First-principles data

amorphous HfO<sub>2</sub> with 6.7 OH per 100 Å² of surface, bis(cyclopentadienyl)dihydridomolybdenum adsorbed, lateral cell area: 1.19 nm² by r²SCAN+rVV10 (remark: one patch of a glass that a learned potential made) -> shortest distance from the molecule's H to the surface's Hf 2.48 Å, Bader charge of the adsorbate 0.03 e